BeB12N2 [C2/c, #15] | r²SCAN+rVV10 | density ρ 2.62 g/cm3 | signed distance to the hull of all other phases (positive above) -98 meV per atom | crystal binding energy relative to isolated atoms 6.44 eV/atom
AlRe6Zr6Si5 [P-62c, #190] | DFT (r2SCAN) | density ρ 10.44 g/cm3 | signed distance to the hull of all other phases (positive above) 24 meV per atom | crystal binding energy relative to isolated atoms 6.67 eV/atom | total density of states (TDOS) at EF 0.39 per eV per atom
ReTa [Pm-3m, #221] | DFT (r2SCAN) | density ρ 18.84 g/cm3 | crystal binding energy relative to isolated atoms 8.26 eV/atom | total density of states (TDOS) at EF 0.207 per eV per atom
BeNb2 [I4/mcm, #140] | DFT (r2SCAN) | density ρ 7.27 g/cm3 | signed distance to the hull of all other phases (positive above) 13 meV per atom | crystal binding energy relative to isolated atoms 5.67 eV/atom | total density of states (TDOS) at EF 0.73 per eV per atom
CaNb2O4 [Pbcm] | DFT (PBEsol) | density ρ 5.56 g/cm3 | signed distance to the hull of all other phases (positive above) 17 meV per atom
Co2CaO4 [Cmcm, #63] | DFT (r2SCAN) | density ρ 5.58 g/cm3 | crystal binding energy relative to isolated atoms 5.04 eV/atom
Mn3Fe3Co2Ni4 [P4/mmm] | DFT (r2SCAN) | density ρ 7.93 g/cm3 | signed distance to the hull of all other phases (positive above) 33 meV per atom | crystal binding energy relative to isolated atoms 4.52 eV/atom | total density of states (TDOS) at EF 0.51 per eV per atom
Fe6Si2N [I4/mmm, #139] | DFT (r2SCAN) | density ρ 6.85 g/cm3 | signed distance to the hull of all other phases (positive above) 280 meV per atom | crystal binding energy relative to isolated atoms 4.78 eV/atom | total density of states (TDOS) at EF 0.61 per eV per atom
Ca4Ag4Au2O9 [P-3], no spin | DFT (r2SCAN) | density ρ 6.69 g/cm3 | crystal binding energy relative to isolated atoms 4.04 eV/atom | total density of states (TDOS) at EF 0.419 per eV per atom
InWTi2 [Fm-3m, #225] | DFT (r2SCAN) | density ρ 9.58 g/cm3 | signed distance to the hull of all other phases (positive above) 107 meV per atom | crystal binding energy relative to isolated atoms 5.05 eV/atom | total density of states (TDOS) at EF 0.71 per eV per atom
Fe5Co4Al [P4/mmm] | DFT (r2SCAN) | density ρ 7.71 g/cm3 | signed distance to the hull of all other phases (positive above) 63 meV per atom | crystal binding energy relative to isolated atoms 4.78 eV/atom | total density of states (TDOS) at EF 0.41 per eV per atom
SnIn3O6 [R3, #146] | DFT (r2SCAN) | density ρ 7.11 g/cm3 | signed distance to the hull of all other phases (positive above) 114 meV per atom | crystal binding energy relative to isolated atoms 4.45 eV/atom | total density of states (TDOS) at EF 0.09 per eV per atom